rock-salt TiC [Fm-3m] by DFT-PBEsol => formation energy -0.91 eV/atom; vs measured: formation enthalpy -44.1 kcal/mol (298 K, composition TiC0.996, corrected with newer TiO2 formation heat, combustion calorimetry)
VTi2O5 [C2/c] by DFT-HSE06 => formation energy -3.05 eV/atom
Al6Fe5 [Immm] by DFT-r2SCAN => formation energy -0.20 eV/atom
TaAl5La3O14 [C2] by DFT-r2SCAN => formation energy -3.41 eV/atom
CsSbO3 [R-3] by r2SCAN+rVV10 => formation energy -1.76 eV/atom
Sc6BiSe4 [Cmcm] by DFT-r2SCAN => formation energy -1.47 eV/atom
VTl2F6 [I4/mmm] by DFT-r2SCAN => formation energy -2.70 eV/atom
FeBeTe2 [P-4m2] by r2SCAN+rVV10 => formation energy -0.17 eV/atom
SnIn2ZnO6 [R3] by r2SCAN+rVV10 => formation energy -1.84 eV/atom
Sn5S6 [P-1] by DFT-r2SCAN => formation energy -0.44 eV/atom
Li3P11 [Cm] by rev-vdW-DF2 => formation energy -0.28 eV/atom
O'3-NiNaO2 by r2SCAN+U => formation energy -1.36 eV/atom
AlGaTm [P-62m], no spin by DFT-r2SCAN => formation energy -0.60 eV/atom
SiPN3 [P2_1] by r2SCAN+rVV10 => formation energy -0.87 eV/atom
Na3SbO4 [P2/c] by DFT-r2SCAN => formation energy -1.84 eV/atom; vs measured: Na3SbO4 (phase not stated): formation enthalpy -352 kcal/mol (298 K)
PCl2F [Pnma] by r2SCAN+rVV10 => formation energy -1.39 eV/atom
ordered AlSb0.875P0.125 [F-43m] by DFT-HSE06 => formation energy -0.31 eV/atom
Co3MgO6 [C2/m] by DFT-r2SCAN => formation energy -1.60 eV/atom
Zr6Os7Ga16 [Fm-3m] by DFT-r2SCAN => formation energy -0.39 eV/atom
CaMnSe2 [P3m1] by r2SCAN+rVV10 => formation energy -1.50 eV/atom
CsCuO2 [Cmcm] by r2SCAN+U => formation energy -1.12 eV/atom
X2-Lu2SiO5 [C2/c] by DFT-r2SCAN => formation energy -3.62 eV/atom
ordered Mg0.5Hg0.5GeAs2 [I-4] by r2SCAN+rVV10 => formation energy -0.17 eV/atom
LaGaTe2 [P21/m] by r2SCAN+rVV10 => formation energy -1.26 eV/atom
ordered PbZr0.75Ti0.25O3 [Pm] by DFT-r2SCAN => formation energy -2.67 eV/atom
Ti2AlO5 [Cmcm] by r2SCAN+U => formation energy -3.25 eV/atom
Ni2Co3Y [P6/mmm] by DFT-r2SCAN => formation energy -0.14 eV/atom
FeZrSi [Pnma] by DFT-r2SCAN => formation energy -0.70 eV/atom
Ca2Mn3O8 [C2/m] by r2SCAN+U => formation energy -2.43 eV/atom
PbO [P4/nmm] by r2SCANh => formation energy -1.22 eV/atom; vs measured: formation enthalpy -218.99 kJ/mol, or -1.1348 eV/atom (red, 298 K)
PtCu2Y2Ba3O10 [C2/m] by DFT-HSE06 => formation energy -2.26 eV/atom
Cu8HfMg3 [P3m1] by DFT-r2SCAN => formation energy -0.14 eV/atom